Calculated properties

We ran PET-MAD-S 1.6 (machine-learned potential) on Rb2MgPo2 (space group Ibam) and found that its shear modulus (Hill average) is 8.10 GPa, its Young's modulus (Hill average) is 20.69 GPa, its Poisson's ratio (Hill average) is 0.278, its longitudinal speed of sound in a polycrystal is 2.366 km/s, its transverse speed of sound in a polycrystal is 1.313 km/s and its elastic Debye temperature is 123.9 K.
We ran PET-MAD-S 1.6 (machine-learned potential) on ScPt2Ag (space group P4/mmm) and found that its bulk modulus is 153 GPa.
When MgVF6 (space group P4/mmm) (P4/mmm ordering, 67% unlike pairs) is calculated with LDA, the largest spin moment on one atom is 0.899 μB.
When MgLa2CrO6 (space group R-3) is calculated with GGA-PBEsol (remark: doubtful: the cell is unstable against strain in DFT), the elastic constant C11 is 204.2 GPa, the elastic constant C12 is 201.3 GPa, the elastic constant C13 is 104.4 GPa, the elastic constant C33 is 292.9 GPa and the elastic constant C44 is 14.96 GPa.
We ran GGA-PBEsol on AlBN2 (space group P3m1) (under biaxial strain of +1.5% in the (0001) plane) and found that its static dielectric constant is 11.0.
We ran r²SCAN on TlNa4Cl5 (space group Immm) and found that its elastic Debye temperature is 228.3 K.
We ran PET-MAD-S 1.6 (machine-learned potential) on NaAlSe2 (space group I4/mcm) and found that its bulk modulus is 32 GPa.
When Au4Cu4Ge (space group I4/mmm) is calculated with MACE-MPA-0 (machine-learned potential), the shear modulus (Hill average) is 18.81 GPa, the Young's modulus (Hill average) is 53.58 GPa, the elastic constant C11 is 140.8 GPa, the elastic constant C12 is 100.8 GPa, the elastic constant C13 is 111.5 GPa and the elastic constant C33 is 131.2 GPa.
We ran GGA-PBEsol on MgSn2Sb2 (space group Cmc21) and found that its formation energy is -0.08 eV/atom.
We ran PBEsol+DMFT on CaFeSb2 (space group P4/nmm) and found that its largest lasting moment of a d shell in the paramagnet is 1.027 μB, its largest instantaneous moment of a d shell is 2.002 μB and its mass enhancement of the quasiparticles is 1.893.
When RbLiSe (space group P4/nmm) (-1.2% uniaxial strain along [100]) is calculated with GGA-PBEsol, the lattice constant c is 7.472 Å, the density is 3.700 g/cm³, the mean distance to the nearest neighbour is 2.885 Å, the shortest distance from Rb to its first shell of neighbours is 3.396 Å, the longest distance from Rb to its first shell of neighbours is 4.005 Å and the mean transverse strain is 0.306 %.
We ran TM on Zr2HgAl (space group P4/mmm) and found that its volume is 19.8 Å³/atom.